Simulation summary

GaAs, O–vacancy complex (OAs–VGa), charge 0, spin 1, about Cs symmetry, nucleus: As with 4 Ga at 2.45 to 2.48 Å, 4.11 Å from the atom with the most spin, mean of 2 alike; HSE06 (remark: the isotropic part lacks core polarization; in a test radical the isotropic part was over 25% off the all-electron value); arsenic-75 hyperfine tensor eigenvalue with the smallest absolute value: -0.03 MHz; ⁷⁵As hyperfine principal component A2 (ordered by magnitude): -0.60 MHz; ⁷⁵As hyperfine principal component Azz (largest in magnitude): 25.2 MHz